Within r2SCAN meta-GGA, RhV4Nb in F-43m, cubic (-3% uniaxial strain along [001]) is found to have a density of electronic states g(E) within roughly 0.2 eV on either side of the Fermi level of 1.219 states/eV per atom, an E_strain of 7.130 meV atom⁻¹ and a uniaxial stress (tension positive) of -5.300 GPa. Ru3Ir2Ni2 in R-3m (+1% biaxial strain in the (10-10) plane) was studied in r2SCAN meta-GGA, where its density of electronic states g(E) within roughly 0.2 eV on either side of the Fermi level equals 1.237 states/eV per atom, its E_strain equals 4.874 meV atom⁻¹ and its direction-averaged in-plane stress σip (positive for tension) equals 5.834 GPa. Y2Ga2Ge2N in I4/mmm (at 5 GPa) was studied in r2SCAN-L, where its density of electronic states g(E) within roughly 0.2 eV on either side of the Fermi level equals 0.352 states/eV per atom. Within SCAN, AlSc4Mg3 in P4/mmm, tetragonal is found to have a density of electronic states g(E) within roughly 0.2 eV on either side of the Fermi level of 0.856 states/eV per atom. NiRuZr4 in P4/mmm, tetragonal was studied in mBEEF, where its density of electronic states g(E) within roughly 0.2 eV on either side of the Fermi level equals 0.879 states/eV per atom. Within LDA (VWN), GaRh6Mo in P4/mmm, tetragonal (+2.4% uniaxial strain along [100]) is found to have a density of electronic states g(E) within roughly 0.2 eV on either side of the Fermi level of 0.713 states/eV per atom. NbWB2 in Amm2 was studied in r2SCAN meta-GGA, where its density of electronic states g(E) within roughly 0.2 eV on either side of the Fermi level equals 0.352 states/eV per atom and its ⟨vF⟩ equals 6.165 10⁵ m/s. Within HSE06 hybrid DFT, AlPd2Y in P6_3/mmc, hexagonal is found to have a density of electronic states g(E) within roughly 0.2 eV on either side of the Fermi level of 0.460 states/eV per atom. Within r2SCAN+rVV10, Co7Ag in P-6m2, hexagonal is found to have a density of electronic states g(E) within roughly 0.2 eV on either side of the Fermi level of 0.800 states/eV per atom, a spin polarization near EF of -68.88 % and a largest on-site spin moment of 1.937 Bohr magnetons. Within r2SCAN+rVV10, ordered CGe0.5Si0.5 in R3m, rhombohedral (-2% biaxial strain in the (0001) plane) is found to have a density of electronic states g(E) within roughly 0.2 eV on either side of the Fermi level of 0.198 states/eV per atom, an E_strain of 13.35 meV atom⁻¹ and a direction-averaged in-plane stress σip (positive for tension) of -9.251 GPa. Within HSE06 hybrid DFT, InV5C2 in Immm, orthorhombic (on the lattice of V5AlC2) is found to have a density of electronic states g(E) within roughly 0.2 eV on either side of the Fermi level of 0.305 states/eV per atom. Pb3Bi4 in P-43m (at 2 GPa) was studied in optB88-vdW, where its density of electronic states g(E) within roughly 0.2 eV on either side of the Fermi level equals 0.499 states/eV per atom. Within MS-B86bl, gallium(II) sulfide (GaS) in Fm-3m, cubic is found to have a density of electronic states g(E) within roughly 0.2 eV on either side of the Fermi level of 0.421 states/eV per atom and a ⟨vF⟩ of 8.542 10⁵ m/s. Within r2SCAN meta-GGA, Ni4Co5Rh in P3m1, trigonal (-2.25% biaxial strain in the (0001) plane, other dimensions held) is found to have a density of electronic states g(E) within roughly 0.2 eV on either side of the Fermi level of 0.779 states/eV per atom, a spin polarization near EF of -62.59 % and a largest on-site spin moment of 1.935 Bohr magnetons. RhRuSr2O6 in R-3, rhombohedral was studied in TPSS, where its density of electronic states g(E) within roughly 0.2 eV on either side of the Fermi level equals 0.133 states/eV per atom, its spin polarization near EF equals -11.05 % and its largest on-site spin moment equals 1.698 Bohr magnetons. Mo4Ti5 in P-3m1, trigonal (-2.4% biaxial strain in the (10-10) plane) was studied in DFT (PBEsol), where its density of electronic states g(E) within roughly 0.2 eV on either side of the Fermi level equals 1.174 states/eV per atom, its E_strain equals 11.71 meV atom⁻¹ and its direction-averaged in-plane stress σip (positive for tension) equals -5.594 GPa. tetragonal YC2 in I4/mmm (+2% uniaxial strain along [110], other dimensions held) was studied in PBEsol+SOC, where its density of electronic states g(E) within roughly 0.2 eV on either side of the Fermi level equals 0.251 states/eV per atom, its ⟨vF⟩ equals 9.378 10⁵ m/s, its E_strain equals 3.565 meV atom⁻¹ and its uniaxial stress (tension positive) equals 4.157 GPa. Within SCAN, Ti6Ge2Pt in P-62m, hexagonal (on the lattice of Ti6Ge2Si) is found to have a density of electronic states g(E) within roughly 0.2 eV on either side of the Fermi level of 1.219 states/eV per atom. Within r2SCAN meta-GGA, InZn2SrGe in I4mm, tetragonal is found to have a density of electronic states g(E) within roughly 0.2 eV on either side of the Fermi level of 0.211 states/eV per atom. Within MVS, AlCuPtRu in F-43m, cubic (remark: doubtful: the average over energy may be far from the value at the Fermi level itself, and can even change the other way) is found to have a density of electronic states g(E) within roughly 0.2 eV on either side of the Fermi level of 0.772 states/eV per atom. Within HSEsol+SOC, LaCaSe2 in P4/mmm, tetragonal (-1.5% biaxial strain in the (001) plane) is found to have a density of electronic states g(E) within roughly 0.2 eV on either side of the Fermi level of 0.240 states/eV per atom, a ⟨vF⟩ of 9.257 10⁵ m/s, an E_strain of 7.208 meV atom⁻¹ and a direction-averaged in-plane stress σip (positive for tension) of -3.037 GPa. Within DFT-LDA, Fe2C in I4/mcm (at 8 GPa) is found to have a density of electronic states g(E) within roughly 0.2 eV on either side of the Fermi level of 1.046 states/eV per atom, a spin polarization near EF of -16.25 % and a largest on-site spin moment of 1.411 Bohr magnetons. V3HfCN2 in Imm2, orthorhombic was studied in mBEEF, where its density of electronic states g(E) within roughly 0.2 eV on either side of the Fermi level equals 0.601 states/eV per atom. Ni2Pt in P-3m1, trigonal (on the lattice of CoNi2) was studied in WC, where its density of electronic states g(E) within roughly 0.2 eV on either side of the Fermi level equals 1.347 states/eV per atom, its ⟨vF⟩ equals 3.309 10⁵ m/s, its spin polarization near EF equals -71.07 % and its largest on-site spin moment equals 0.685 Bohr magnetons.